DFT results

* Ti3Mo5 (P4/mmm): EAM (force field) bulk modulus 195 GPa
* RbPH (P1): r2SCAN meta-GGA bulk modulus 12 GPa
* Hf₃Zr₂VN₆ (P3m1): r2SCAN meta-GGA bulk modulus 270 GPa
* MgMn2Hg2Te5 (Imm2): PET-OMat-S (machine-learned potential) bulk modulus 36 GPa
* KHCl₂ (R3̄m), constrained to the KHBr₂ lattice: DFT (PBEsol) bulk modulus 4 GPa
* AgGa₂S₃I (Cm): DFT (PBEsol) bulk modulus 40 GPa
* Ca2AgCuAs2 (P-6m2): MACE-MPA-0 (machine-learned potential) bulk modulus 56 GPa
* H₄MnNBr₃ (P6₃): PET-OMat-S (machine-learned potential) (remark: not the ground state) bulk modulus 10 GPa